cubic barium metatitanate, biaxially strained by +0.75% in the (001) plane by GW (G₀W₀@LDA) -> theoretical lowest direct band-gap energy E_dir 3.225 eV [lab value: unstrained BaTiO3 (Pm-3m): band gap 3.41 eV (thermal gap from high-temperature equilibrium conductivity (above 600 C), conductivity minimum vs PO2)]
Mn2O7Ta2 (space group No. 227), FM spin arrangement by HSE06 hybrid DFT -> theoretical electronic band gap 3.18 eV